## Sr2Mg2Sb2Te (space group #166)
hybrid DFT (HSE06) results
computed Eg^dir: 2.41 eV
computed SOC-corrected band gap: 1.44 eV

## Cs3Mo2O8 (space group C2/m)
r2SCAN+U results
computed Eg^dir: 1.34 eV